Computed values

Task: estimate the HSE06 on r2SCAN geometries result for an O atom (bonded to 1 In, 1 Ga and 1 Zn; 2.65 Å from the defect) at interstitial H (charge -1; as H on metal; nearest metals Zn at 1.6 Å, Ga at 1.8 Å, In at 3.0 Å, In at 3.2 Å and Zn at 3.3 Å) in a-In–Ga–Zn–O with cation ratio In:Ga:Zn = 2:1:1 (remark: such values missed their lab check; a learned potential made the glass; usually not the lowest form at this charge).
Answer: quadrupole coupling C_Q of ¹⁷O 5.37 MHz

Task: estimate the r2SCAN result for substitutional N at the O site in a-InGaZnO with In:Ga:Zn = 3:1:1 (charge +1, as N bonded to an O, with O bonded to In at 2.21 Å, In at 2.22 Å, In at 2.36 Å, and N bonded to Zn at 2.06 Å, In at 2.09 Å, In at 2.14 Å) (remark: a learned potential made the glass).
Answer: O-N bond length 1.573 Å, highest harmonic wavenumber of the defect's atoms, with the host held 724 cm-1, Bader charge of that O -0.92 e and Bader charge of that N -0.90 e

Q: What does B2GP-PLYP-D3(BJ)//ωB97X-D3(BJ) give for the gas-phase dissociation Co(MeCp)2 → Co(MeCp) + MeCp (remark: not checked against measurements)?
A: The bond dissociation energy at 0 K is 3.81 eV.

Q: What does PBEsol ΔSCF on r2SCAN+rVV10 geometries give for a surface Si atom (bonded to 4 Si, and to Al of the adsorbate; 1.7 Å below the adsorbate-free surface's top heavy atom) beside intact adsorbed AlHMe2 on bare Si(100), with buckled dimers (p(2×2)) (coverage 0.85 per nm²) (remark: its lab check passed, but had no case like this; at best metastable, as a reacted form is lower)?
A: The core-level Si 2p3/2 binding energy (from the vacuum level of the adsorbate-free surface, calibrated to one measured line) is 104.69 eV and the core-level Si 2p3/2 binding-energy shift (relative to the substrate's own line) is 0.35 eV.

Q: What does HSE06+rVV10 on r2SCAN+rVV10 geometries give for free-standing monolayer 1H-MoSe2 with O in place of one Se of the upper face (simulation cell: periodic layer of 81 atoms)?
A: The highest filled level relative to the vacuum (upper face) is -5.86 eV and the lowest empty level relative to the vacuum (upper face) is -3.95 eV.

Task: estimate the r2SCAN+rVV10 result for anatase TiO2 (101) (bulk I41/amd, free-standing slab, 4 cation layers) (2×1 surface unit cell, area 39 Å², NH3 adsorbed on both sides, 2 on each) (remark: not checked against measurements).
Answer: spacing between cation layers 1 and 2 (counted from the surface, mean of both faces) 3.523 Å and spacing between cation layers 2 and 3 (counted from the surface, mean of both faces) 3.497 Å

Task: estimate the RPBE//rev-vdW-DF2 result for CH2C(O)CHN(CH2)CH2O* dissociation into CH2NCHC(CH2)O* and HCHO* on Cu(111).
Answer: activation barrier from the adsorbed reactant 0.75 eV

Q: What does r2SCAN+rVV10 give for the band of the antisymmetric C-H stretch of CH3 bonded to O (5 modes per cell) at the reacting site after the step N-H* + Hf(OMe)4 → N-Hf(OMe)3* + MeOH on β-Si3N4(0001) with 6.0 NH2 and 6.0 NH per nm² (1.5 nm² cell) (remark: such values missed their lab check in r2SCAN+rVV10; the product may have lower forms)?
A: The harmonic wavenumber of the band's lowest mode is 2974 cm-1 and the harmonic wavenumber of the band's highest mode is 3020 cm-1.

Q: What does PBE0-D3(BJ)//ωB97X-D3(BJ) give for the gas-phase ion-pair formation e⁻ + IrO2H → Ir(O)H⁺ + O⁻ + e⁻ (remark: not checked against measurements)?
A: The thermochemical threshold energy at 0 K is 13.63 eV.

Q: What does HSE06 give for a Si dangling bond (backed by three Si, a model of the Pb1 centre) near the interface of nitrided-SiO2/Si(001) (0.6 Å from interface 2 on the Si side) (remark: one site in one model; this method failed its lab check)?
A: The effective correlation energy U (charge 0) is 1.00 eV.

Q: What does CCSD(T) with measured sublimation enthalpies and rev-vdW-DF2's formation energy of the solid give for the reaction 2 [Al(CH3)2Cl]2(g) + NiCl2(g) → NiAl(s) + 3 Al(CH3)Cl2(g) + 5 CH3(g)?
A: The reaction enthalpy at 298 K is 6.50 eV.

Task: estimate the r2SCAN+rVV10 on rescaled rev-vdW-DF2 geometries result for inward H diffusion at stepped Ir(211) (H coverage 9.6 nm⁻² (7 per cell), least strongly bound atom, lowest-energy adsorption site → lowest-energy subsurface site (depth ≤ 2.15 Å), others stay on the surface) (remark: not checked against measurements).
Answer: overall barrier (without zero-point energy) 1.46 eV

Q: What does r2SCAN-D4//ωB97X-D3(BJ) give for the dissociation of Rh(O)H into RhO and H in the gas phase (remark: not checked against measurements)?
A: The bond dissociation energy at 0 K is 2.70 eV.

Q: What does optB88-vdW//r2SCAN+rVV10 give for the reaction O-H* + Si2H6 → O-SiH3* + SiH4 on amorphous Al2O3 with 7.2 OH/nm² (slab cell with a surface area of 1.11 nm²) (remark: r2SCAN+rVV10 missed its lab check on barriers; one patch of a glass that a learned potential made; other bonds change too; the slab has a lower form)?
A: The transition-state energy (relative to the separated reactants) is 0.32 eV.

Task: estimate the PBEsol result for polar orthorhombic (Pca21) ZrO2 with uncompensated vacancies on 1.56% of the O sites ((001) film at -2% biaxial strain, Zr32O63 cell) (remark: not checked against measurements).
Answer: lattice constant a 5.150 Å, lattice constant b 4.950 Å and lattice constant c 5.134 Å

Task: estimate the r2SCAN result for the Σ13 (510)[001] symmetric tilt grain boundary in bcc Nb.
Answer: shortest Nb-Nb distance 2.61 Å

Q: What does a collision-limit estimate on PBE0-D3(BJ) with Lindemann falloff give for the gas-phase reaction Hf(CH3O)(MeCp)2(CH3) → Hf(MeCp)2(CH3) + CH3O (remark: not checked against measurements)?
A: The log10 of an upper bound on the rate constant in s⁻¹ (300 °C, in 100 Pa of N2) is -19.0.

Q: What does transition-state theory on r2SCAN+rVV10 give for a single Ru adatom at an A step (with a square microfacet) of Ag(111) (remark: this method missed its lab check on barriers; the adatom is metastable, as it's lower once it enters or rearranges the surface)?
A: The rate per path of hopping along the step's foot (25 °C) is 400000 s⁻¹, the rate per path of hopping along the step's foot (100 °C) is 9.8e+06 s⁻¹, the rate per path of hopping along the step's foot (250 °C) is 3.8e+08 s⁻¹ and the rate per path of hopping along the step's foot (400 °C) is 2.9e+09 s⁻¹.

Task: estimate the r2SCAN result for a Ga atom (bonded to 4 O; 2.87 Å from the defect) at interstitial H (charge +1; as a hydroxyl; nearest metals Zn at 2.2 Å, Zn at 2.5 Å, In at 2.6 Å, In at 2.7 Å and Ga at 2.9 Å) in a-In–Ga–Zn–O with cation ratio In:Ga:Zn = 5:1:6 (remark: such values missed their lab check; a learned potential made the glass).
Answer: quadrupole coupling C_Q of ⁷¹Ga 9.0 MHz and field-gradient asymmetry η 0.61

Q: What does r2SCAN+rVV10 give for a parallel bilayer of MoS2 in AbA AbA stacking (under a vertical pressure of 0.5 GPa, sites lettered from the bottom, anions in capitals) (remark: not checked against measurements)?
A: The energy (enthalpy) relative to AbA BcB stacking is 84.37 meV per unit cell and the interlayer spacing between the facing atomic planes is 3.624 Å.

Task: estimate the rev-vdW-DF2 result for the surface reaction SiH2OH(ad) → SiH2(ad) + OH(ad) on Si-terminated MoSi2(10-11) (hexagonal phase) (remark: this method missed its lab check; the surface itself rearranges).
Answer: activation barrier from the adsorbed reactant 0.18 eV

Task: estimate the HSE06 result for V_O with added N near the a-SiO2/a-InGaZnO4 interface (a-InGaZnO4 side of interface 1, d = 1.3 Å) (remark: one site in one model).
Answer: net spin moment (charge state -1) 0.00 μB, length of the N atom's shortest bond, to Ga (charge state -1) 1.874 Å and intrinsic atomic orbital (IAO) charge of the N atom (charge state -1) -1.08 e

Q: What does rev-vdW-DF2 give for AlFI2 adsorbed on Al-terminated Al3Ta(110) (remark: this method missed its lab check on binding energies)?
A: The harmonic free energy of adsorption at 10 Pa (200 °C) is -1.26 eV, the harmonic free energy of adsorption at 10 Pa (300 °C) is -0.98 eV and the harmonic free energy of adsorption at 10 Pa (400 °C) is -0.71 eV.

Q: What does LAK with a full core hole on r2SCAN geometries give for an O atom (neighbours Ga at 1.92 Å (which has 5 O), Zn at 1.96 Å (4 O), Zn at 1.97 Å (5 O), Zn at 2.09 Å (5 O)) in a-In–Ga–Zn–O with cation ratio In:Ga:Zn = 1:3:6 (melt-quench model no. 2, without defects, 1 eV smearing, energy calibration from the experimental ZnO peak position) (remark: not checked against measurements; a learned potential made the glass)?
A: The peak cross-section of the O K-edge absorption (1st of 3 peaks) is 0.99 Mb, the peak cross-section of the O K-edge absorption (2nd of 3 peaks) is 0.52 Mb and the peak cross-section of the O K-edge absorption (3rd of 3 peaks) is 0.38 Mb.

Q: What does CCSD(T)//ωB97X-D3(BJ) give for the gas-phase ion-pair process e⁻ + ZnH(SiH3) → ZnH⁺ + SiH3⁻ + e⁻ (remark: not checked against measurements)?
A: The thermochemical threshold energy at 0 K is 9.43 eV.

Task: estimate the r2SCAN result for hexagonal wurtzite AlN having Ca on 6.25% of its cation sites and compensating vacancies on 2.08% of its N sites (zero external stress, random alloy modelled by one Al45Ca3N47 SQS) (remark: the same calculation in r2SCAN+rVV10 missed its lab check).
Answer: electromechanical coupling kt² 14.7 %

Task: estimate the vdW-DF2 result for XeF2/Ni(111), clean surface (coverage 1.20 per nm², reacted: split into Xe (unbound) and 2 × F (on Ni), 2 Xe-F bonds opened) (remark: the same calculation in r2SCAN+rVV10 missed its lab check).
Answer: reactive adsorption energy from the gas (negative if exothermic) -4.74 eV

Q: What does HSE06 give for gallium-site platinum in gallium mononitride (GaN) (charge 0, spin 3/2, about C3v symmetry, nucleus: Ga with 4 N at 1.94 to 1.95 Å, 3.22 Å from the atom with the most spin, mean of 3 alike)?
A: The quadrupole coupling eQVzz/h of ⁶⁹Ga is 4.57 MHz, the field-gradient asymmetry η is 0.14, the net spin on the atom (in its Voronoi cell) is 0.006 electrons and the net d spin on the atom (in its PAW sphere) is 0.005 electrons.

Q: What does CCSD(T)//ωB97X-D3(BJ) give for the gas-phase reaction e + CH3CF2CH3 → CH3CF2CH2 + H⁺ + 2e (parent molecule: 2,2-difluoropropane)?
A: The thermochemical threshold energy at 0 K is 18.05 eV.

Task: estimate the B2GP-PLYP-D3(BJ)//ωB97X-D3(BJ) result for the gas-phase dissociative electron attachment e⁻ + ZrCl(OEt) → ZrCl + OEt⁻ (remark: not checked against measurements; a ground state's spin is unsure).
Answer: thermochemical threshold energy at 0 K 3.79 eV

Task: estimate the LAK + Boltzmann transport with a constant mean free path result for divanadium hydride (V2H) in I41/amd (after r2SCAN structural relaxation) (remark: the same calculation in r2SCAN missed its lab check).
Answer: ordinary weak-field Hall coefficient at 295 K (negative if electron-like) (field along a) 1.54 ×10⁻¹⁰ m³/C, ordinary weak-field Hall coefficient at 295 K (negative if electron-like) (field along c) 1.42 ×10⁻¹⁰ m³/C and ordinary weak-field Hall coefficient at 295 K (negative if electron-like) (averaged over directions) 1.50 ×10⁻¹⁰ m³/C

Task: estimate the HSE06 on r2SCAN geometries result for a Zn atom (bonded to 4 O and 1 H; to 5 O without the defect; 1.98 Å from the defect) at an O vacancy holding one H (charge -1; as H on metal; the missing O was bonded to 1 In and 2 Zn; nearest metals Zn at 1.8 Å, Zn at 2.0 Å, In at 2.2 Å, In at 3.2 Å and Zn at 3.3 Å) in a-InZnO (In:Zn = 1:2) (remark: such values missed their lab check; a learned potential made the glass; it may ionize in a larger cell; metals trap two of the electrons, and in HSE06 such forms are almost never as stable as charge +1).
Answer: quadrupole coupling C_Q of ⁶⁷Zn -10.2 MHz